Calculations on Mn₃Co₂Ni in P4/mmm (biaxially strained by -1.6% in the (001) plane) with DFT-PBE yield a net magnetization of 2.15 μB per atom.
Calculations on FePtPd in P3m1 (at the lattice parameters of FePtNi) with DFT-r2SCAN yield a net magnetization of 1.25 μB per atom.
Calculations on Co₂NiAg₂CuAl₆ in Pmm2 with DFT-PBE yield a net magnetization of 0.08 μB per atom.
Calculations on MnCr₂O₄ (manganese chromite) in C2/m with DFT-PBEsol yield a net magnetization of 0.14 μB per atom. In the lab, MnCr2O4 (spinel, Fd-3m) shows a saturation moment per atom of 0.166 μB (0 K).